Relaxed structures from a DFT study of the reaction Ni(CO)4 → Ni(CO)3* + CO (neutral ligand's displacement) on hydroxylated α-Al2O3(0001), with 15.3 bridging OH per nm²

They can include metastable forms and reference structures, such as a clean host or a free molecule. Learned potentials proposed many of the starting structures, and made any amorphous part.

A slab (Al49C3H21NiO87), relaxed in r2SCAN+rVV10 with the first 35 atoms held:
161
Lattice="12.5758 0 0 -6.2879 10.891 0 0 0 25" pbc="T T F"
Al 0.001 0 6
Al 8.085 1.556 6
Al 3.594 3.112 6
Al -0.897 4.668 6
Al 7.187 6.224 6
Al 2.696 7.78 6
Al -1.796 9.335 6
O 11.002 0.59 6.137
O 1.299 1.069 6.137
O 3.871 1.453 6.137
O 6.511 2.146 6.137
O 9.383 2.625 6.137
O -0.621 3.009 6.137
O 2.019 3.702 6.137
O 4.892 4.181 6.137
O 7.464 4.565 6.137
O -2.472 5.258 6.137
O 0.401 5.737 6.137
O 2.972 6.121 6.137
O 5.612 6.814 6.137
O -4.091 7.293 6.137
O -1.519 7.677 6.137
O 1.121 8.369 6.137
O 3.994 8.848 6.137
O 6.565 9.233 6.137
O -3.37 9.925 6.137
O -0.498 10.404 6.137
O 2.074 10.789 6.137
Al 5.391 1.038 7.002
Al 0.899 2.594 7.002
Al 8.984 4.149 7.002
Al 4.492 5.705 7.002
Al 0.001 7.261 7.002
Al -4.491 8.817 7.002
Al 3.594 10.373 7.002
Al 2.695 0.518 7.281
Al 10.78 2.075 7.281
Al 6.29 3.631 7.28
Al 1.797 5.187 7.28
Al -2.694 6.743 7.28
Al 5.391 8.299 7.281
Al 0.899 9.855 7.28
O 4.276 0.066 8.28
O 6.789 0.56 8.278
O 9.598 0.932 8.278
O -0.216 1.622 8.28
O 2.297 2.118 8.282
O 5.108 2.491 8.28
O 7.869 3.176 8.28
O 10.382 3.67 8.277
O 0.617 4.045 8.282
O 3.377 4.732 8.283
O 5.889 5.225 8.28
O 8.699 5.6 8.278
O -1.115 6.289 8.278
O 1.4 6.781 8.278
O 4.206 7.154 8.28
O 6.969 7.843 8.28
O -3.093 8.338 8.276
O -0.284 8.712 8.277
O 2.479 9.401 8.278
O 4.992 9.894 8.277
O -4.775 10.268 8.277
Al 3.597 3.111 9.148
Al 2.694 7.78 9.149
Al 0.001 -0.001 9.151
Al 8.087 1.554 9.152
Al -0.9 4.666 9.15
Al 7.189 6.221 9.152
Al -1.796 9.334 9.151
Al 5.391 1.036 9.61
Al 0.896 2.596 9.614
Al 8.98 4.148 9.612
Al 4.491 5.706 9.609
Al -0.005 7.265 9.609
Al -4.495 8.815 9.611
Al 3.591 10.373 9.612
O 8.36 0.12 10.463
O 11.186 0.477 10.467
O 1.112 0.965 10.463
O 3.869 1.677 10.458
O 6.695 2.034 10.467
O 9.198 2.518 10.466
O -0.623 3.232 10.463
O 2.209 3.598 10.485
O 4.699 4.08 10.481
O 7.461 4.787 10.462
O -2.29 5.144 10.466
O 0.208 5.632 10.458
O 2.972 6.332 10.472
O 5.796 6.7 10.466
O 8.299 7.185 10.464
O -1.522 7.9 10.462
O 1.307 8.258 10.459
O 3.808 8.739 10.463
O 6.563 9.456 10.461
O -3.187 9.812 10.462
O -0.684 10.298 10.464
Al 2.693 0.512 11.378
Al 10.782 2.071 11.391
Al 6.296 3.627 11.391
Al 1.774 5.196 11.377
Al -2.693 6.74 11.391
Al 5.394 8.296 11.387
Al 0.899 9.851 11.39
Al 12.553 0.018 11.725
Al 8.065 1.573 11.725
Al 3.581 3.112 11.717
Al -0.924 4.685 11.723
Al 7.167 6.244 11.722
Al 2.676 7.803 11.718
Al -1.819 9.353 11.723
O 6.935 0.443 12.605
H 4.823 0.596 12.649
O 9.605 1.097 12.567
O -0.423 1.539 12.626
O 2.449 1.997 12.602
O 5.117 2.653 12.568
O 7.664 3.096 12.626
O -2.044 3.554 12.609
O 0.631 4.215 12.557
O 6.039 5.11 12.605
H 3.963 5.287 12.591
O 8.705 5.766 12.567
O -1.321 6.207 12.623
O 1.539 6.67 12.575
H -0.571 6.825 12.647
O 4.215 7.317 12.565
O 6.763 7.764 12.621
O -2.947 8.223 12.604
O -0.278 8.879 12.566
O 2.271 9.318 12.625
O 5.139 9.775 12.607
O -4.767 10.436 12.563
O -2.223 10.878 12.619
H 0.331 2.151 12.654
H 8.417 3.71 12.653
O 3.214 4.662 12.685
H 7.516 8.378 12.651
H 3.021 9.936 12.654
H 7.303 0.171 13.448
H 2.84 1.656 13.409
H 6.426 4.833 13.44
H -2.578 7.952 13.448
H 5.519 9.497 13.444
H 9.777 1.336 13.477
H 5.278 2.893 13.481
H -1.672 3.281 13.451
H 0.791 4.435 13.478
H 8.87 6.007 13.478
H 1.84 6.443 13.46
H 4.371 7.584 13.47
H -0.112 9.119 13.477
H -4.593 10.662 13.477
Ni 3.106 4.664 14.805
C 4.531 5.617 15.272
C 3.166 2.987 15.363
C 1.649 5.402 15.48
O 5.412 6.219 15.689
O 3.175 1.94 15.833
O 0.798 5.824 16.124

A slab (Al49C3H21NiO87, net moment 2 μB), relaxed in r2SCAN+rVV10 with the first 35 atoms held:
161
Lattice="12.5758 0 0 -6.2879 10.891 0 0 0 25" pbc="T T F"
Al 0.001 0 6
Al 8.085 1.556 6
Al 3.594 3.112 6
Al -0.897 4.668 6
Al 7.187 6.224 6
Al 2.696 7.78 6
Al -1.796 9.335 6
O 11.002 0.59 6.137
O 1.299 1.069 6.137
O 3.871 1.453 6.137
O 6.511 2.146 6.137
O 9.383 2.625 6.137
O -0.621 3.009 6.137
O 2.019 3.702 6.137
O 4.892 4.181 6.137
O 7.464 4.565 6.137
O -2.472 5.258 6.137
O 0.401 5.737 6.137
O 2.972 6.121 6.137
O 5.612 6.814 6.137
O -4.091 7.293 6.137
O -1.519 7.677 6.137
O 1.121 8.369 6.137
O 3.994 8.848 6.137
O 6.565 9.233 6.137
O -3.37 9.925 6.137
O -0.498 10.404 6.137
O 2.074 10.789 6.137
Al 5.391 1.038 7.002
Al 0.899 2.594 7.002
Al 8.984 4.149 7.002
Al 4.492 5.705 7.002
Al 0.001 7.261 7.002
Al -4.491 8.817 7.002
Al 3.594 10.373 7.002
Al 2.695 0.519 7.281
Al 10.78 2.075 7.281
Al 6.29 3.631 7.28
Al 1.797 5.187 7.281
Al -2.695 6.743 7.28
Al 5.39 8.299 7.281
Al 0.899 9.854 7.28
O 4.276 0.066 8.28
O 6.789 0.559 8.277
O 9.598 0.932 8.278
O -0.215 1.622 8.28
O 2.298 2.118 8.283
O 5.107 2.491 8.28
O 7.869 3.176 8.279
O 10.382 3.671 8.276
O 0.618 4.045 8.282
O 3.377 4.731 8.285
O 5.888 5.225 8.279
O 8.699 5.6 8.276
O -1.115 6.289 8.277
O 1.4 6.782 8.278
O 4.205 7.154 8.281
O 6.969 7.844 8.279
O -3.093 8.339 8.276
O -0.284 8.712 8.278
O 2.479 9.4 8.278
O 4.992 9.893 8.277
O -4.775 10.269 8.278
Al -0.899 4.667 9.148
Al 7.188 6.221 9.15
Al 0.001 0 9.151
Al 8.088 1.554 9.151
Al 3.597 3.11 9.15
Al 2.694 7.78 9.151
Al -1.796 9.334 9.151
Al 5.392 1.035 9.61
Al 0.896 2.597 9.615
Al 8.98 4.148 9.61
Al 4.489 5.707 9.611
Al -0.005 7.265 9.609
Al -4.495 8.816 9.611
Al 3.592 10.372 9.612
O 8.36 0.118 10.462
O 11.187 0.477 10.465
O 1.114 0.967 10.465
O 3.871 1.677 10.46
O 6.696 2.033 10.466
O 9.198 2.518 10.464
O -0.625 3.233 10.46
O 2.209 3.596 10.491
O 4.7 4.081 10.484
O 7.462 4.787 10.459
O -2.292 5.145 10.464
O 0.207 5.633 10.456
O 2.968 6.329 10.476
O 5.796 6.7 10.465
O 8.299 7.186 10.462
O -1.523 7.9 10.461
O 1.307 8.256 10.461
O 3.807 8.738 10.462
O 6.565 9.458 10.462
O -3.187 9.813 10.465
O -0.684 10.297 10.465
Al 2.694 0.512 11.381
Al 10.781 2.071 11.389
Al 6.3 3.627 11.388
Al 1.772 5.192 11.383
Al -2.696 6.741 11.39
Al 5.394 8.298 11.389
Al 0.901 9.85 11.389
Al 12.554 0.019 11.724
Al 8.066 1.572 11.724
Al 3.586 3.115 11.72
Al -0.93 4.686 11.717
Al 7.166 6.246 11.719
Al 2.676 7.799 11.722
Al -1.818 9.352 11.723
O 6.936 0.442 12.605
H 4.834 0.591 12.641
O 9.606 1.095 12.564
O -0.427 1.541 12.623
O 2.469 1.996 12.62
O 5.124 2.651 12.568
O 7.668 3.095 12.624
O -2.048 3.554 12.606
O 0.619 4.222 12.555
O 6.049 5.104 12.606
H 3.955 5.281 12.618
O 8.704 5.768 12.565
O -1.324 6.209 12.621
O 1.538 6.668 12.585
H -0.574 6.827 12.639
O 4.218 7.317 12.555
O 6.762 7.765 12.62
O -2.949 8.225 12.603
O -0.277 8.877 12.566
O 2.272 9.316 12.626
O 5.137 9.777 12.604
O -4.768 10.444 12.57
O -2.216 10.877 12.621
H 0.323 2.157 12.662
H 8.425 3.704 12.651
O 3.211 4.65 12.701
H 7.515 8.379 12.655
H 3.024 9.931 12.654
H 7.311 0.166 13.445
H 2.899 1.648 13.406
H -1.673 3.281 13.447
H 6.465 4.822 13.424
H -2.583 7.952 13.447
H 5.507 9.5 13.445
H 9.783 1.33 13.475
H 5.299 2.874 13.482
H 0.758 4.475 13.473
H 8.864 6.011 13.477
H 1.803 6.461 13.49
H 4.371 7.541 13.473
H -0.109 9.116 13.477
H -4.622 10.705 13.48
Ni 2.971 4.782 14.903
C 1.901 3.311 15.072
C 4.605 5.582 15.105
O 1.361 2.376 15.47
O 5.61 5.942 15.536
C 2.261 5.604 16.347
O 1.751 6.187 17.192

A slab (Al49C3H21NiO87), relaxed in r2SCAN+rVV10 with the first 35 atoms held:
161
Lattice="12.5758 0 0 -6.2879 10.891 0 0 0 25" pbc="T T F"
Al 0.001 0 6
Al 8.085 1.556 6
Al 3.594 3.112 6
Al -0.897 4.668 6
Al 7.187 6.224 6
Al 2.696 7.78 6
Al -1.796 9.335 6
O 11.002 0.59 6.137
O 1.299 1.069 6.137
O 3.871 1.453 6.137
O 6.511 2.146 6.137
O 9.383 2.625 6.137
O -0.621 3.009 6.137
O 2.019 3.702 6.137
O 4.892 4.181 6.137
O 7.464 4.565 6.137
O -2.472 5.258 6.137
O 0.401 5.737 6.137
O 2.972 6.121 6.137
O 5.612 6.814 6.137
O -4.091 7.293 6.137
O -1.519 7.677 6.137
O 1.121 8.369 6.137
O 3.994 8.848 6.137
O 6.565 9.233 6.137
O -3.37 9.925 6.137
O -0.498 10.404 6.137
O 2.074 10.788 6.137
Al 5.39 1.038 7.002
Al 0.899 2.594 7.002
Al 8.984 4.149 7.002
Al 4.492 5.705 7.002
Al 0.001 7.261 7.002
Al -4.49 8.817 7.002
Al 3.594 10.373 7.002
Al 2.695 0.519 7.282
Al 10.78 2.074 7.281
Al 6.29 3.631 7.28
Al 1.797 5.187 7.281
Al -2.694 6.743 7.28
Al 5.391 8.299 7.281
Al 0.899 9.854 7.28
O 4.275 0.067 8.28
O 6.789 0.559 8.277
O 9.598 0.932 8.278
O -0.215 1.622 8.281
O 2.297 2.119 8.282
O 5.107 2.491 8.28
O 7.869 3.176 8.279
O 10.382 3.67 8.277
O 0.617 4.044 8.282
O 3.377 4.731 8.283
O 5.889 5.225 8.28
O 8.699 5.6 8.277
O -1.115 6.289 8.277
O 1.4 6.781 8.277
O 4.206 7.154 8.28
O 6.97 7.844 8.28
O -3.093 8.339 8.277
O -0.284 8.712 8.277
O 2.48 9.4 8.279
O 4.992 9.893 8.278
O -4.775 10.269 8.279
Al 3.597 3.11 9.149
Al -0.9 4.667 9.149
Al 2.694 7.779 9.149
Al 0.001 -0.001 9.152
Al 8.087 1.554 9.152
Al 7.189 6.222 9.151
Al -1.797 9.334 9.151
Al 5.391 1.036 9.611
Al 0.896 2.595 9.615
Al 8.98 4.148 9.612
Al 4.491 5.707 9.61
Al -0.006 7.266 9.608
Al -4.495 8.816 9.612
Al 3.592 10.372 9.613
O 8.36 0.119 10.462
O 11.187 0.477 10.467
O 1.114 0.966 10.466
O 3.868 1.678 10.458
O 6.697 2.034 10.463
O 9.199 2.518 10.465
O -0.622 3.233 10.465
O 2.207 3.598 10.49
O 4.699 4.081 10.482
O 7.461 4.787 10.46
O -2.291 5.144 10.465
O 0.205 5.631 10.454
O 2.97 6.331 10.47
O 5.797 6.701 10.466
O 8.298 7.186 10.464
O -1.523 7.9 10.462
O 1.307 8.258 10.458
O 3.808 8.737 10.465
O 6.564 9.456 10.464
O -3.188 9.813 10.466
O -0.685 10.298 10.465
Al 2.694 0.513 11.383
Al 10.781 2.071 11.392
Al 6.299 3.628 11.389
Al 1.772 5.196 11.374
Al -2.695 6.74 11.39
Al 5.394 8.295 11.392
Al 0.9 9.85 11.389
Al 12.553 0.018 11.726
Al 8.066 1.572 11.723
Al 3.584 3.117 11.719
Al -0.928 4.685 11.72
Al 7.167 6.244 11.722
Al 2.676 7.801 11.72
Al -1.819 9.353 11.724
O 6.935 0.443 12.605
H 4.831 0.592 12.638
O 9.605 1.096 12.567
O -0.425 1.539 12.627
O 2.461 2 12.613
O 5.123 2.648 12.555
O 7.664 3.094 12.624
O -2.046 3.554 12.609
O 0.624 4.226 12.569
O 6.043 5.109 12.605
H 3.961 5.292 12.604
O 8.706 5.765 12.565
O -1.321 6.208 12.621
O 1.529 6.67 12.565
H -0.572 6.828 12.638
O 4.213 7.308 12.561
O 6.762 7.763 12.626
O -2.948 8.223 12.604
O -0.277 8.877 12.565
O 2.27 9.315 12.625
O 5.135 9.775 12.603
O -4.768 10.442 12.571
O -2.218 10.878 12.621
H 0.326 2.153 12.666
H 8.418 3.707 12.656
O 3.212 4.665 12.687
H 7.513 8.378 12.658
H 3.022 9.931 12.657
H 7.307 0.168 13.446
H 2.876 1.675 13.417
H -1.67 3.278 13.449
H 6.435 4.829 13.437
H -2.577 7.949 13.446
H 5.499 9.502 13.449
H 9.775 1.334 13.478
H 5.316 2.83 13.475
H 0.751 4.514 13.477
H 8.872 5.999 13.477
H 1.82 6.434 13.451
H 4.383 7.516 13.48
H -0.104 9.111 13.476
H -4.617 10.701 13.48
Ni 3.063 4.622 14.801
C 2.034 3.247 15.25
C 4.736 4.45 15.349
C 2.439 6.123 15.501
O 1.412 2.381 15.668
O 5.788 4.359 15.797
O 2.098 7 16.157

A slab (Al49C3H21NiO87, net moment 2 μB), relaxed in r2SCAN+rVV10 with the first 35 atoms held:
161
Lattice="12.5758 0 0 -6.2879 10.891 0 0 0 25" pbc="T T F"
Al 0.001 0 6
Al 8.085 1.556 6
Al 3.594 3.112 6
Al -0.897 4.668 6
Al 7.187 6.224 6
Al 2.696 7.78 6
Al -1.796 9.335 6
O 11.002 0.59 6.137
O 1.299 1.069 6.137
O 3.871 1.453 6.137
O 6.511 2.146 6.137
O 9.383 2.625 6.137
O -0.621 3.009 6.137
O 2.019 3.702 6.137
O 4.892 4.181 6.137
O 7.464 4.565 6.137
O -2.472 5.258 6.137
O 0.401 5.737 6.137
O 2.972 6.121 6.137
O 5.612 6.814 6.137
O -4.091 7.293 6.137
O -1.519 7.677 6.137
O 1.121 8.369 6.137
O 3.994 8.848 6.137
O 6.565 9.233 6.137
O -3.37 9.925 6.137
O -0.498 10.404 6.137
O 2.074 10.788 6.137
Al 5.39 1.038 7.002
Al 0.899 2.594 7.002
Al 8.984 4.149 7.002
Al 4.492 5.705 7.002
Al 0.001 7.261 7.002
Al -4.49 8.817 7.002
Al 3.594 10.373 7.002
Al 2.695 0.519 7.281
Al 10.78 2.074 7.281
Al 6.29 3.631 7.281
Al 1.797 5.187 7.281
Al -2.695 6.743 7.28
Al 5.39 8.299 7.282
Al 0.899 9.854 7.28
O 4.275 0.067 8.28
O 6.789 0.559 8.278
O 9.598 0.932 8.278
O -0.215 1.622 8.28
O 2.298 2.118 8.282
O 5.107 2.491 8.28
O 7.869 3.176 8.28
O 10.382 3.671 8.276
O 0.618 4.045 8.282
O 3.377 4.732 8.285
O 5.888 5.225 8.28
O 8.699 5.6 8.276
O -1.115 6.289 8.278
O 1.4 6.782 8.278
O 4.205 7.154 8.281
O 6.969 7.844 8.28
O -3.093 8.339 8.277
O -0.284 8.712 8.278
O 2.479 9.401 8.278
O 4.992 9.894 8.277
O -4.775 10.269 8.278
Al -0.899 4.667 9.149
Al 0.001 0 9.151
Al 8.088 1.554 9.152
Al 3.597 3.11 9.15
Al 7.188 6.221 9.15
Al 2.694 7.78 9.151
Al -1.796 9.334 9.151
Al 5.392 1.035 9.611
Al 0.896 2.597 9.615
Al 8.98 4.148 9.611
Al 4.489 5.707 9.612
Al -0.005 7.265 9.609
Al -4.495 8.816 9.611
Al 3.592 10.372 9.612
O 8.36 0.119 10.462
O 11.187 0.477 10.465
O 1.114 0.967 10.465
O 3.871 1.677 10.459
O 6.696 2.033 10.466
O 9.198 2.518 10.464
O -0.625 3.233 10.461
O 2.208 3.595 10.491
O 4.7 4.08 10.483
O 7.462 4.787 10.459
O -2.292 5.146 10.464
O 0.207 5.633 10.457
O 2.969 6.33 10.477
O 5.796 6.7 10.466
O 8.298 7.186 10.462
O -1.523 7.9 10.461
O 1.307 8.256 10.462
O 3.807 8.739 10.462
O 6.565 9.458 10.462
O -3.187 9.813 10.465
O -0.684 10.297 10.465
Al 2.695 0.512 11.381
Al 10.781 2.071 11.389
Al 6.3 3.627 11.389
Al 1.773 5.192 11.384
Al -2.696 6.741 11.39
Al 5.394 8.298 11.388
Al 0.901 9.85 11.389
Al 12.554 0.02 11.725
Al 8.066 1.572 11.724
Al 3.586 3.115 11.72
Al -0.93 4.687 11.718
Al 7.166 6.246 11.72
Al 2.676 7.799 11.722
Al -1.818 9.352 11.723
O 6.936 0.442 12.605
H 4.834 0.591 12.641
O 9.606 1.095 12.565
O -0.427 1.541 12.623
O 2.47 1.995 12.619
O 5.124 2.651 12.568
O 7.668 3.095 12.625
O -2.048 3.555 12.606
O 0.619 4.223 12.557
O 6.048 5.104 12.606
H 3.952 5.28 12.62
O 8.704 5.768 12.566
O -1.324 6.209 12.621
O 1.538 6.668 12.587
H -0.574 6.827 12.64
O 4.218 7.319 12.557
O 6.762 7.765 12.62
O -2.949 8.225 12.603
O -0.277 8.877 12.566
O 2.272 9.316 12.626
O 5.138 9.777 12.605
O -4.768 10.444 12.57
O -2.216 10.877 12.621
H 0.322 2.157 12.663
H 8.425 3.705 12.651
O 3.208 4.649 12.698
H 7.515 8.379 12.655
H 3.024 9.932 12.654
H 7.31 0.167 13.446
H 2.902 1.648 13.405
H -1.673 3.282 13.447
H 6.459 4.823 13.427
H -2.583 7.953 13.448
H 5.512 9.501 13.445
H 9.784 1.329 13.475
H 5.296 2.875 13.483
H 0.757 4.485 13.473
H 8.863 6.013 13.477
H 1.806 6.459 13.49
H 4.366 7.565 13.471
H -0.108 9.114 13.477
H -4.621 10.707 13.479
Ni 2.962 4.78 14.915
C 1.903 3.3 15.067
C 4.563 5.648 15.086
O 1.345 2.369 15.448
O 5.547 6.086 15.49
C 2.257 5.575 16.377
O 1.749 6.152 17.228

A slab (Al49C3H21NiO87), relaxed in r2SCAN+rVV10 with the first 35 atoms held:
161
Lattice="12.5758 0 0 -6.2879 10.891 0 0 0 25" pbc="T T F"
Al 0.001 0 6
Al 8.085 1.556 6
Al 3.594 3.112 6
Al -0.897 4.668 6
Al 7.187 6.224 6
Al 2.696 7.78 6
Al -1.796 9.335 6
O 11.002 0.59 6.137
O 1.299 1.069 6.137
O 3.871 1.453 6.137
O 6.511 2.146 6.137
O 9.383 2.625 6.137
O -0.621 3.009 6.137
O 2.019 3.702 6.137
O 4.892 4.181 6.137
O 7.464 4.565 6.137
O -2.472 5.258 6.137
O 0.401 5.737 6.137
O 2.972 6.121 6.137
O 5.612 6.814 6.137
O -4.091 7.293 6.137
O -1.519 7.677 6.137
O 1.121 8.369 6.137
O 3.994 8.848 6.137
O 6.565 9.233 6.137
O -3.37 9.925 6.137
O -0.498 10.404 6.137
O 2.074 10.789 6.137
Al 5.391 1.038 7.002
Al 0.899 2.594 7.002
Al 8.984 4.149 7.002
Al 4.492 5.705 7.002
Al 0.001 7.261 7.002
Al -4.491 8.817 7.002
Al 3.594 10.373 7.002
Al 2.695 0.518 7.281
Al 10.78 2.074 7.281
Al 6.29 3.631 7.28
Al 1.797 5.187 7.28
Al -2.695 6.743 7.28
Al 5.391 8.299 7.281
Al 0.899 9.855 7.28
O 4.275 0.067 8.28
O 6.789 0.559 8.277
O 9.598 0.932 8.278
O -0.215 1.622 8.28
O 2.297 2.119 8.283
O 5.108 2.491 8.28
O 7.869 3.176 8.279
O 10.383 3.67 8.277
O 0.617 4.044 8.282
O 3.377 4.731 8.283
O 5.888 5.225 8.28
O 8.699 5.6 8.277
O -1.115 6.289 8.277
O 1.4 6.781 8.277
O 4.206 7.154 8.28
O 6.97 7.844 8.28
O -3.093 8.339 8.277
O -0.284 8.712 8.277
O 2.48 9.4 8.278
O 4.993 9.893 8.278
O -4.775 10.269 8.278
Al 3.597 3.11 9.149
Al -0.899 4.667 9.148
Al 2.694 7.779 9.149
Al 0.001 -0.001 9.152
Al 8.088 1.554 9.151
Al 7.189 6.221 9.151
Al -1.797 9.334 9.151
Al 5.391 1.036 9.611
Al 0.896 2.596 9.615
Al 8.981 4.148 9.611
Al 4.491 5.707 9.609
Al -0.006 7.266 9.608
Al -4.495 8.816 9.612
Al 3.592 10.372 9.613
O 8.36 0.118 10.462
O 11.187 0.477 10.466
O 1.114 0.967 10.466
O 3.868 1.678 10.457
O 6.697 2.034 10.463
O 9.199 2.518 10.465
O -0.622 3.233 10.465
O 2.207 3.598 10.491
O 4.699 4.081 10.481
O 7.462 4.787 10.459
O -2.291 5.144 10.465
O 0.206 5.632 10.453
O 2.971 6.332 10.47
O 5.797 6.701 10.466
O 8.298 7.186 10.464
O -1.523 7.9 10.461
O 1.308 8.258 10.458
O 3.808 8.737 10.465
O 6.564 9.456 10.464
O -3.188 9.813 10.466
O -0.685 10.298 10.465
Al 2.694 0.513 11.383
Al 10.781 2.071 11.392
Al 6.299 3.628 11.388
Al 1.772 5.196 11.373
Al -2.695 6.741 11.389
Al 5.394 8.295 11.391
Al 0.9 9.85 11.389
Al 12.553 0.018 11.726
Al 8.066 1.572 11.723
Al 3.584 3.117 11.719
Al -0.928 4.685 11.719
Al 7.167 6.244 11.722
Al 2.676 7.801 11.719
Al -1.819 9.353 11.724
O 6.935 0.443 12.605
H 4.832 0.592 12.638
O 9.605 1.096 12.566
O -0.425 1.539 12.626
O 2.462 2 12.614
O 5.124 2.647 12.554
O 7.664 3.094 12.623
O -2.045 3.554 12.609
O 0.624 4.227 12.569
O 6.043 5.109 12.605
H 3.962 5.291 12.603
O 8.706 5.765 12.564
O -1.321 6.208 12.621
O 1.53 6.67 12.565
H -0.572 6.828 12.637
O 4.214 7.309 12.561
O 6.762 7.763 12.626
O -2.948 8.223 12.604
O -0.277 8.877 12.564
O 2.27 9.315 12.625
O 5.136 9.775 12.603
O -4.768 10.442 12.571
O -2.218 10.878 12.621
H 0.326 2.153 12.667
H 8.418 3.707 12.656
O 3.213 4.665 12.687
H 7.513 8.378 12.658
H 3.022 9.931 12.656
H 7.308 0.168 13.446
H 2.878 1.676 13.418
H -1.67 3.279 13.449
H 6.434 4.828 13.436
H -2.578 7.95 13.447
H 5.498 9.503 13.449
H 9.777 1.333 13.477
H 5.321 2.823 13.473
H 0.747 4.522 13.475
H 8.874 5.997 13.477
H 1.822 6.433 13.451
H 4.384 7.518 13.48
H -0.103 9.11 13.476
H -4.617 10.702 13.48
Ni 3.066 4.622 14.802
C 2.009 3.266 15.246
C 4.734 4.414 15.351
C 2.478 6.14 15.496
O 1.367 2.412 15.66
O 5.784 4.304 15.799
O 2.16 7.031 16.144

A slab (Al49C3H21NiO87, net moment 2 μB), relaxed in r2SCAN+rVV10 with the first 35 atoms held:
161
Lattice="12.5758 0 0 -6.2879 10.891 0 0 0 25" pbc="T T F"
Al 0.001 0 6
Al 8.085 1.556 6
Al 3.594 3.112 6
Al -0.897 4.668 6
Al 7.187 6.224 6
Al 2.696 7.78 6
Al -1.796 9.335 6
O 11.002 0.59 6.137
O 1.299 1.069 6.137
O 3.871 1.453 6.137
O 6.511 2.146 6.137
O 9.383 2.625 6.137
O -0.621 3.009 6.137
O 2.019 3.702 6.137
O 4.892 4.181 6.137
O 7.464 4.565 6.137
O -2.472 5.258 6.137
O 0.401 5.737 6.137
O 2.972 6.121 6.137
O 5.612 6.814 6.137
O -4.091 7.293 6.137
O -1.519 7.677 6.137
O 1.121 8.369 6.137
O 3.994 8.848 6.137
O 6.565 9.233 6.137
O -3.37 9.925 6.137
O -0.498 10.404 6.137
O 2.074 10.789 6.137
Al 5.391 1.038 7.002
Al 0.899 2.594 7.002
Al 8.984 4.149 7.002
Al 4.492 5.705 7.002
Al 0.001 7.261 7.002
Al -4.491 8.817 7.002
Al 3.594 10.373 7.002
Al 2.695 0.519 7.281
Al 10.78 2.075 7.281
Al 6.29 3.631 7.28
Al 1.797 5.187 7.281
Al -2.695 6.743 7.28
Al 5.39 8.299 7.281
Al 0.899 9.854 7.28
O 4.276 0.066 8.28
O 6.789 0.559 8.277
O 9.598 0.932 8.278
O -0.215 1.622 8.28
O 2.298 2.118 8.282
O 5.107 2.491 8.28
O 7.869 3.176 8.279
O 10.382 3.671 8.276
O 0.618 4.045 8.282
O 3.377 4.732 8.285
O 5.888 5.225 8.279
O 8.699 5.6 8.276
O -1.115 6.289 8.278
O 1.401 6.782 8.278
O 4.205 7.154 8.281
O 6.969 7.844 8.279
O -3.093 8.339 8.276
O -0.284 8.712 8.278
O 2.479 9.4 8.278
O 4.992 9.894 8.277
O -4.775 10.269 8.277
Al -0.899 4.667 9.149
Al 0.001 0 9.151
Al 8.088 1.554 9.151
Al 3.597 3.11 9.15
Al 7.188 6.221 9.15
Al 2.694 7.78 9.151
Al -1.796 9.334 9.15
Al 5.392 1.036 9.61
Al 0.896 2.597 9.615
Al 8.98 4.148 9.611
Al 4.489 5.706 9.611
Al -0.005 7.264 9.609
Al -4.495 8.816 9.61
Al 3.592 10.373 9.611
O 8.36 0.119 10.462
O 11.187 0.477 10.465
O 1.114 0.967 10.464
O 3.871 1.677 10.459
O 6.696 2.034 10.466
O 9.198 2.518 10.464
O -0.624 3.233 10.462
O 2.207 3.595 10.491
O 4.7 4.08 10.482
O 7.462 4.787 10.459
O -2.291 5.145 10.464
O 0.208 5.633 10.458
O 2.97 6.33 10.478
O 5.795 6.7 10.465
O 8.299 7.186 10.461
O -1.523 7.9 10.461
O 1.307 8.256 10.462
O 3.807 8.739 10.461
O 6.564 9.458 10.461
O -3.187 9.813 10.464
O -0.683 10.297 10.464
Al 2.695 0.512 11.38
Al 10.781 2.071 11.389
Al 6.299 3.627 11.389
Al 1.774 5.192 11.387
Al -2.696 6.741 11.39
Al 5.395 8.298 11.387
Al 0.901 9.85 11.389
Al 12.554 0.02 11.724
Al 8.066 1.572 11.724
Al 3.585 3.115 11.72
Al -0.93 4.686 11.718
Al 7.166 6.246 11.72
Al 2.676 7.799 11.722
Al -1.818 9.352 11.722
O 6.936 0.442 12.605
H 4.834 0.591 12.64
O 9.606 1.094 12.564
O -0.427 1.54 12.622
O 2.47 1.993 12.617
O 5.123 2.651 12.568
O 7.668 3.095 12.624
O -2.048 3.554 12.606
O 0.617 4.224 12.563
O 6.047 5.105 12.605
H 3.948 5.279 12.625
O 8.704 5.768 12.565
O -1.324 6.209 12.621
O 1.542 6.668 12.592
H -0.574 6.828 12.641
O 4.218 7.322 12.561
O 6.764 7.767 12.617
O -2.949 8.225 12.602
O -0.277 8.876 12.565
O 2.272 9.317 12.625
O 5.14 9.777 12.606
O -4.768 10.444 12.569
O -2.215 10.877 12.62
H 0.321 2.157 12.666
H 8.425 3.705 12.651
O 3.205 4.647 12.698
H 7.517 8.38 12.652
H 3.023 9.934 12.653
H 7.31 0.168 13.445
H 2.905 1.646 13.401
H -1.671 3.28 13.446
H 6.458 4.822 13.426
H -2.583 7.953 13.447
H 5.52 9.501 13.443
H 9.783 1.329 13.474
H 5.288 2.882 13.483
H 0.744 4.513 13.472
H 8.864 6.013 13.477
H 1.828 6.456 13.489
H 4.364 7.595 13.467
H -0.11 9.12 13.475
H -4.622 10.708 13.478
Ni 2.992 4.727 14.95
C 1.895 3.274 15.055
C 4.554 5.662 15.077
O 1.292 2.362 15.413
O 5.515 6.171 15.452
C 2.406 5.373 16.53
O 1.979 5.851 17.481
